Calculated properties

At the HISS level, substitutional Cl on the O site in amorphous In-Ga-O (In:Ga = 1:1) (parent site O, CN = 4: Ga (2.02 Å), In (2.09, 2.17, 2.33 Å)) (remark: a learned potential made the glass; not checked against measurements; one site in one model) shows a Fermi level, counted upwards from the conduction band minimum, at which the ion takes two electrons and parts into a neutral O vacancy and a distant ion (charge +1) of -0.26 eV.